Calculated properties

| Crystal | Space group | System | Method | Density of states within about 0.4 eV of the Fermi energy [states/eV per atom] |
|---|---|---|---|---|
| Pd4Hf3Si4 | Immm | Ge_Si defect (next to 6 Hf, 2 Pd and 1 Si), 12.5% Ge | HSE06 | 0.224 |